Within MS0, Sn<sub>2</sub>GaInSr<sub>2</sub>Ba in Imm2 (remark: doubtful: it includes the strain energy of another functional's geometry) is found to have a ΔH<sub>mix</sub> relative to Ba<sub>3</sub>InGaSn<sub>2</sub> (Imm2) and Sr<sub>3</sub>InGaSn<sub>2</sub> (Imm2) of 9.821 meV per atom.